DFT results

With DFT (r2SCAN), we obtain for rubidium orthovanadate (Pmmn) a density of 3.82 g/cm³, an energy above competing phases of 14 meV/atom and a cohesive energy of 4.62 eV/atom. With learned potential, on a structure that it relaxed and DFT didn't, we obtain for LuCuOSe(0 0 1) (P4/nmm) an adsorption energy of CO by a learned potential, on a structure that it relaxed and DFT didn't of -0.50 eV.